a-SiO2 slab with 4.1 surface OH per nm², reaction O-H* + SiH2I2 → O-SiH2I* + HI at a full inhibitor layer of (dimethylamino)trimethylsilane (bound by SiMe3(NMe2) + H* → SiC3H9* + C2H7N; 2.8 per nm²), 1.45 nm² cell | rev-vdW-DF2//r2SCAN+rVV10 (remark: not checked against measurements; one patch of a glass that a learned potential made; the slab has a lower form) | transition-state energy (relative to the separated reactants) 1.27 eV | activation barrier (from the adsorbed state) 1.66 eV | shift of the transition-state energy by the inhibitor (inhibited less uninhibited surface, each at its best site) 1.02 eV | reaction energy (from the separated reactants to the adsorbed products) -0.23 eV | reaction energy (from the separated reactants to the separated products) 0.00 eV
bare Mo(110), reaction Mo(CO)6 → Mo(CO)5* + CO* at a full inhibitor layer of (dimethylamino)dimethyl(octyl)silane (bound by SiMe2(nOct)(NMe2) → SiC12H28N* + ½ H2; 2.6 per nm²), 1.54 nm² cell, gas at 10 Pa | transition-state theory on r2SCAN+rVV10 (remark: not checked against measurements; from a constrained structure, not a true saddle; other bonds change too; the final products' energy is unknown; the inhibitors move aside, over an unknown barrier; the top may be a constrained point on the way into the layer; with estimated vibrations) | log10 of the net rate per site in s⁻¹, ignoring competing reactions (150 °C) -32.9 | log10 of the net rate per site in s⁻¹, ignoring competing reactions (250 °C) -27.3 | log10 of the net rate per site in s⁻¹, ignoring competing reactions (350 °C) -23.4
bare W(110), reaction [C4H7O]* + Mo(cht)(CO)3 → [C4H7O]Mo(cht)(CO)2* + CO (Mo(cht)(CO)3 = tricarbonyl(cycloheptatriene)molybdenum) at a full inhibitor layer of butanal (bound by butanal → C4H7O* + ½ H2; 4.0 per nm²), 1.48 nm² cell, gas at 10 Pa | transition-state theory on r2SCAN+rVV10 (remark: not checked against measurements; a spectator ligand has slipped on or left its metal; an unconfirmed saddle; the separated products may be too high; the top may be a constrained point on the way into the layer; with estimated vibrations) | log10 of the net rate per site in s⁻¹, ignoring competing reactions (150 °C) -21.5 | log10 of the net rate per site in s⁻¹, ignoring competing reactions (250 °C) -18.3 | log10 of the net rate per site in s⁻¹, ignoring competing reactions (350 °C) -16.1
clean (100) surface of TiN, reaction RuO4 → RuO3* + O* at a full inhibitor layer of benzaldehyde (bound by benzaldehyde → benzaldehyde*; 2.2 per nm²), less one molecule per cell,, 1.78 nm² cell, gas at 10 Pa | transition-state theory on optB88-vdW//r2SCAN+rVV10 (remark: not checked against measurements; from a constrained structure, not a true saddle; its electronic state is in doubt; other bonds change too; with estimated vibrations) | log10 of the reverse rate constant in s⁻¹ (250 °C) -2.4